NaU3O8 (R-3) | r2SCAN+U | D_calc: 9.29 g/cm3 | energy relative to the most stable decomposition products: 3 meV/atom